DFT results

ordered In0.5Al0.5As (space group P4/mmm, no. 123) was studied in PET-OMat-S (machine-learned potential), where its elastic constant C44 equals 19.17 GPa, its Poisson's ratio (Hill average) equals 0.317, its longitudinal speed of sound in a polycrystal equals 4.382 km/s, its transverse speed of sound in a polycrystal equals 2.268 km/s and its elastic Debye temperature equals 272.6 K. Zr2TiGeO8 (space group Cm, no. 8) was studied in rigid-ion Morse (force field) (remark: doubtful: it relaxed to a cell whose proportions differ from the given one's by over 8%), where its volume equals 12.8 Å³ per atom.